Compound  Space group  System  Functional  Remark  Work function [eV]
SrPt2Zn4  P42/mnm  (100) surface, 11.5 Å film  HISS  -  3.9
WSi(100) surface  No. 129  11.0 Å film  LDA  -  4.6
Cu₂YbSi₂(100) surface  No. 139  7.8 Å film  HISS  -  4.2
Al₂LaBaGe₂(11-20) surface  No. 164  6.4 Å film  GGA-PBEsol  -  3.7
LaAuGaAl2  Imm2  (100) surface, 8.6 Å film  SCAN+rVV10  -  4.1
Sn₂Mn₃  -  (10-11) surface slab, about 9 Å thick  r²SCAN  not the ground state; doubtful: the result may owe much to the strain of another method's geometry  4.5
CaSc4Ga5  P4/mmm  (110) surface, 4.8 Å film  HSE  -  3.6
LaSc5Rh4  P4/mmm  (110) surface, 9.1 Å film  optB88-vdW  -  3.9
TiSiSb(100) surface  No. 129  7.2 Å film  GGA-PBEsol  -  4.3
lanthanum antimonide  -  (110) surface slab, about 15 Å thick, with Lu for the outermost La  r²SCAN  -  4.0
ScCuGe  P-62m  (10-10) surface, 16.7 Å film  GGA-PBEsol  -  3.2
Ag₆Au₂Sb  -  (010) surface slab, about 13 Å thick (on the ordered crystal's own axes), with Cd for the outermost Ag  r²SCAN  -  4.1
ZnAgTi₄  -  (110) surface slab, about 8 Å thick, with Li for the outermost Ag  GGA-PBEsol  doubtful: the cells may be in different spin or electronic states, so their differences needn't come from the stated change  3.9
AlOs  -  (110) surface slab, about 11 Å thick, with Ru for the outermost Os  PBEsol+SOC  -  4.8
ZrNbCAs  P-3m1  (11-20) surface, 8.4 Å film  HSE  doubtful: the differences between the cells may be largely numerical noise or rounding  3.9
NbPt2  Immm  (100) surface, 4.2 Å film  r²SCAN  -  4.8